- non-crystalline Si3N4 with areal densities of 4.3 F and 4.3 NH per square nanometre, inhibitor layer of butanethiol (bound by BuSH → C4H9S* + H*, opening a bond of the surface), 1.16 nm² of surface per supercell: HSE06-D3(BJ)//r2SCAN+rVV10 (remark: r2SCAN+rVV10 missed its lab check on layers' densities and losses; one patch of a glass that a learned potential made; sensitive to the site; the slab has a lower form; this layer may not form) saturation coverage, until sites run out or further molecules gain over 1.1 eV less than the first 1.7 molecules per nm²
- amorphous Al2O3 with 7.2 OH per nm², inhibitor layer of 1,3-dimethylimidazol-2-ylidene (bound by IMe → IMe*), 1.11 nm² cell: ωB97M-V//r2SCAN+rVV10 (remark: r2SCAN+rVV10 missed its lab check on layers' densities and losses; one more molecule would fit; one patch of a glass that a learned potential made; the slab has a lower form) saturation coverage, until sites run out or further molecules gain over 0.5 eV less than the first 0.9 molecules per nm²
- bare cobalt(0001), inhibitor layer of (dimethylamino)trimethylsilane (bound by SiMe3(NMe2) → SiC5H14N* + ½ H2), 1.47 nm² of surface per supercell: rev-vdW-DF2//r2SCAN+rVV10 (remark: r2SCAN+rVV10 missed its lab check on layers' densities and losses) saturation coverage, until sites run out or further molecules gain over 0.5 eV less than the first 2.0 molecules per nm²
- bare copper(111), inhibitor layer of pyrrole (bound by pyrrole → C4H4N* + ½ H2), 1.48 nm² of surface per supercell: r2SCAN+rVV10 (remark: this method missed its lab check on layers' densities and losses; the full layer is unfavourable at 200 °C and 100 Pa) saturation coverage, until sites run out or further molecules gain over 0.5 eV less than the first 4.0 molecules per nm²
- methylated a-SiO2 slab modeling SiOCH, bearing 2.8 Si-CH3 groups and 1.4 OH groups per nm², inhibitor layer of dichlorodimethylsilane (bound by SiMe2Cl2 + H* → SiC2H6Cl* + HCl), 1.45 nm² of surface per supercell: ωB97M-V//r2SCAN+rVV10 (remark: r2SCAN+rVV10 missed its lab check on layers' densities and losses; another form might fill its gaps; one patch of a glass that a learned potential made; the slab may have a lower form; this layer may not form) saturation coverage, until sites run out or further molecules gain over 0.5 eV less than the first 0.7 molecules per nm²
- TiN(111) surface with a full O monolayer at bulk-continuation N sites, one in three O present as O-H, inhibitor layer of butylphosphonic acid (bound by BuPO3H2 → BuPO3H2*), 1.62 nm² of surface per supercell: rev-vdW-DF2//r2SCAN+rVV10 (remark: r2SCAN+rVV10 missed its lab check on layers' densities and losses) saturation coverage, until sites run out or further molecules gain over 0.5 eV less than the first 4.9 molecules per nm²
- bare iridium(111), inhibitor layer of aniline (bound by aniline → aniline*), 1.59 nm² of surface per supercell: optB88-vdW//r2SCAN+rVV10 (remark: r2SCAN+rVV10 missed its lab check on layers' densities and losses; one more molecule would fit) saturation coverage, until sites run out or further molecules gain over 1.1 eV less than the first 1.3 molecules per nm²
- bare W(110), inhibitor layer of 1,3-dimethylimidazol-2-ylidene (bound by IMe → C5H7N2* + ½ H2), 1.48 nm² cell: RPBE//r2SCAN+rVV10 (remark: r2SCAN+rVV10 missed its lab check on layers' densities and losses; the full layer is bonded otherwise than a lone molecule) saturation coverage, until sites run out or further molecules gain over 2.0 eV less than the first 3.4 molecules per nm²
- amorphous HfO2 with 6.7 OH/nm², inhibitor layer of 2,2,6,6-tetramethyl-3,5-heptanedione (enol) (bound by Hthd + OH* → C11H19O2* + H2O), 1.19 nm² of surface per supercell: r2SCAN+rVV10 (remark: this method missed its lab check on layers' densities and losses; one patch of a glass that a learned potential made) saturation coverage, until sites run out or further molecules gain over 1.1 eV less than the first 1.7 molecules per nm²
- silicon (100) surface, 2×1 dimer reconstruction, with one hydrogen atom on each dimer atom, inhibitor layer of butylphosphonic acid (bound by BuPO3H2 + H* → PC4H10O3* + H2), 1.18 nm² of surface per supercell: r2SCAN+rVV10 (remark: this method missed its lab check on layers' densities and losses; this layer may not form) saturation coverage, until sites run out or further molecules gain over 0.5 eV less than the first 5.1 molecules per nm²
- bare ruthenium(0001), inhibitor layer of (diethylamino)trimethylsilane (bound by SiMe3(NEt2) → SiC7H18N* + ½ H2), 1.57 nm² of surface per supercell: RPBE//r2SCAN+rVV10 (remark: r2SCAN+rVV10 missed its lab check on layers' densities and losses) saturation coverage, until sites run out or further molecules gain over 1.0 eV less than the first 1.9 molecules per nm²
- native oxide of Co metal (wurtzite CoO(0001) model, 5.7 bridging OH groups per nm²), inhibitor layer of acetylacetone (enol) (bound by Hacac + OH* → C5H7O2* + H2O), 1.40 nm² of surface per supercell: optB88-vdW//r2SCAN+rVV10 (remark: r2SCAN+rVV10 missed its lab check on layers' densities and losses; this method nearly closes the oxide's gap) saturation coverage, until sites run out or further molecules gain over 0.9 eV less than the first 2.8 molecules per nm²
- disordered RuO2/Ru(0001) with 3.8 OH nm⁻², a stand-in for ruthenium's native oxide, inhibitor layer of (dimethylamino)trimethylsilane (bound by SiMe3(NMe2) + H* → SiC3H9* + C2H7N), 1.57 nm² of surface per supercell: rev-vdW-DF2//r2SCAN+rVV10 (remark: r2SCAN+rVV10 missed its lab check on layers' densities and losses; its electronic state is in doubt; one patch of a glass that a learned potential made) saturation coverage, until sites run out or further molecules gain over 0.7 eV less than the first 2.5 molecules per nm²
- amorphous Ta2O5 with 4.7 OH/nm², inhibitor layer of ethanol (bound by EtOH + OH* → C2H5O* + H2O), 1.27 nm² of surface per supercell: optB88-vdW//r2SCAN+rVV10 (remark: r2SCAN+rVV10 missed its lab check on layers' densities and losses; one patch of a glass that a learned potential made; the slab has a lower form) saturation coverage, until sites run out or further molecules gain over 0.7 eV less than the first 4.7 molecules per nm²
- bare molybdenum(110), inhibitor layer of benzoic acid (bound by PhCOOH → C7H5O2* + ½ H2), 1.54 nm² of surface per supercell: rev-vdW-DF2//r2SCAN+rVV10 (remark: r2SCAN+rVV10 missed its lab check on layers' densities and losses) saturation coverage, until sites run out or further molecules gain over 2.0 eV less than the first 2.0 molecules per nm²